Calculated properties

PBEsol gives KNaCu2TeSe [P-3m1] a volume per atom of 23.6 Å3/atom.
r2SCAN+D3(BJ) gives AsFCl2 [Cm] (at 2 GPa) (remark: doubtful: it relaxed to a cell whose proportions differ from the given one's by over 8%) a hole effective mass (harmonic mean over directions) of 1.280 m₀.